We ran r²SCAN+rVV10 on the etch step (*O)SiF(CH3)2 + HCl(g) → *OH + SiClF(CH3)2(g) (HCl breaking the last Si-O back bond) on α-cristobalite SiO2(101) at a single-silanol coverage of 4.9 groups/nm² (1.63 nm² surface cell) and found that its vibrational zero-point correction to ΔE‡ with respect to the pre-reaction adsorption complex is 0.07 eV, its change in zero-point energy from the separated reactants to the transition state is 0.12 eV, its ΔZPE for reactant adsorption is 0.04 eV and its zero-point contribution to ΔE_rxn from separated reactants to separated products is 0.09 eV.

When the etch step (*Ge)GeF3 → *GeF + GeF2(g) (GeF2 leaving; once the site has reacted with 2 HF) on (2×1)-reconstructed Ge(100) surface with each dimer atom capped by a single H (1.28 nm² surface cell) is calculated with r²SCAN+rVV10, the zero-point energy correction to the activation energy is -0.04 eV.

We ran r²SCAN+rVV10 on the etch step (*Ge)(*Si)GeF2 + HF(g) → (*Ge)GeF3 + *SiH (HF breaking the Ge-Si back bond; once the site has reacted with 1 F2) on Si0.5Ge0.5(100)-(2×1), with one F on each dimer atom (at the Ge that starts bonded to F at 1.72, F at 1.78, Si at 2.40 and Ge at 2.43 Å, whose 2.40 Å bond breaks, 1.22 nm² cell) (remark: one random arrangement of the alloy) and found that its vibrational zero-point correction to ΔE‡ with respect to the pre-reaction adsorption complex is -0.14 eV, its change in zero-point energy from the separated reactants to the transition state is -0.06 eV, its ΔZPE for reactant adsorption is 0.08 eV and its zero-point energy correction to the reaction energy relative to the separated reactants is 0.02 eV.